Compound; Space group; Theory; Remark; Energy of mixing ΔE_mix (reference states: InSe and AlSe, both in space group C2/m) [meV per atom]
ordered Al0.25In0.75Se; P1; rVV10; doubtful: the cell and its end members may not have kept one structure; -1.120